r2SCAN+rVV10 gives the reaction SbCl3(g) → SbCl2* + Cl* (dissociative adsorption; SbCl2 goes to the Si rest atom and Cl to the Si adatom) at an adatom and the nearest rest atom (bare Si and bare Si) on 2×2 adatom structure of clean Si(111) (periodic surface cell, 1.54 nm²) a d(Sb–Si) at the TS (bond formed) of 3.18 angstrom, a d(Cl–Si) at the TS (bond formed) of 2.94 angstrom, a d(Sb–Cl) at the TS (bond cleaved) of 2.44 angstrom and a lower bound on the imaginary mode frequency at the first-order saddle point of 24 cm-1.